First-principles data

## SrLaAl2O6 in P4/mmm
SevenNet-l3i5 (machine-learned potential) results
volume per atom: 11.2 Å³ per atom

## Si11C in P3m1, trigonal
BEEF-vdW results
electronic density of states near the Fermi level (within about 0.4 eV): 0.063 states/eV per atom

## CoCuIn2 in P6/mmm, hexagonal, neutral antisite Cu on the In sublattice (CuIn) (next to 6 Co), supercell of 36 atoms
r2SCAN results
remark: doubtful
net spin magnetization integrated over the cell: 13.68 μ_B

## Y3PtAu2In3 in P31m, trigonal, neutral H interstitial (H(i)), 27-atom supercell, referenced to the pure elements
PBEsol results
formation energy: -0.36 eV